According to r²SCAN+U, MgNiMnF6 (P42nm) has a calculated bandgap of 3.70 eV.
At the HSEsol level, Cs2Ti2O5 (C2/m) shows a calculated bandgap of 5.26 eV.
At the DD-RSH-CAM level, Be$_4$Na$_2$SiP$_2$ (I4/mmm, no. 139) shows a calculated bandgap of 0.61 eV.
At the HSE06 hybrid DFT level, GeH$_3$Br (Cmc2$_1$, no. 36) shows a calculated bandgap of 5.28 eV.